Formula; System; Method; Remark; Result
a Si vacancy near the interface of SiO2 on Si(001) (model 2); 2.7 Å into the Si from interface 1; HISS; "one site in one model; one charge is only metastable; includes a wider rearrangement of the stack; the same calculation in HSE06 missed its lab check"; E(-1/-2) − E_V, with E_V of Si 1.51 eV
O vacancy near the interface of HfO2/SiO2 on Si(001) (model 2); 1.1 Å from the second SiO2/HfO2 interface, numbered 3, into amorphous HfO2, 2 Hf + 1 Si bonded; HISS; "one site in one model; one charge is only metastable; the same calculation in HSE06 missed its lab check"; E(+1/0) − E_V, with E_V of Si -0.10 eV
missing Si atom close to the Si2N2O/Si(001) heterointerface; 0.9 Å into the Si from interface 2, at a site bonded to 1 N + 1 O + 2 Si; TASK; "one site in one model; the carrier is trapped on other atoms nearby; a broken-symmetry spin state; the same calculation in HSE06 missed its lab check"; E(0/-1) − E_V, with E_V of Si 0.61 eV
interstitial H near the interfaces of the Hf0.5Zr0.5O2/SiO2 stack on Si(001); 1.7 Å into amorphous SiO2 from interface 2 = first SiO2/Hf0.5Zr0.5O2 boundary, +1 state bonded to 1 O, -1 state bonded to 2 Hf; r²SCAN; "one site in one model; its depth differs with its charge; the same calculation in HSE06 missed its lab check"; E(+1/-1) − E_V, with E_V of Si 0.19 eV
N_Si point defect near the Si3N4/Si(001) interface; depth in Si = 9.0 Å, relative to interface 2; r²SCAN; "one site in one model; the same calculation in HSE06 missed its lab check"; E(0/-1) − E_V, with E_V of Si 0.63 eV
interstitial H near the HfO2/Si(001) interface; 0.8 Å into the amorphous HfO2 from interface 2, the lower (001) face of Si against HfO2, bonded to 1 O at charge +1, bonded to 2 Hf at charge -1; HSE06; "one site in one model; one charge is only metastable; its rebonding leaves an atom further out short of a bond; its depth differs with its charge; this method missed its lab check"; "E(0/-1) − E_V, with E_V of Si -0.36 eV; distance of the (0/-1) trap level below E_C of Si 1.48 eV; ε(0/-1) − E_VBM, a-HfO2 2.49 eV; thermodynamic transition level (0/-1), energy below the conduction band minimum of amorphous HfO2 3.07 eV"
W_Si point defect near the Si4O5N2/Si(001) interface; 1.4 Å deep in the a-Si4O5N2 layer measured from interface 2, bonded to 1 N and 3 O; HSE06; "one site in one model; one charge is only metastable; includes a wider rearrangement of the stack; this method missed its lab check"; "E(+2/+1) − E_V, with E_V of Si -0.65 eV; distance of the (+2/+1) trap level below E_C of Si 1.78 eV; ε(+2/+1) − E_VBM, a-Si4O5N2 1.60 eV; thermodynamic transition level (+2/+1), energy below the conduction band minimum of amorphous Si4O5N2 4.40 eV"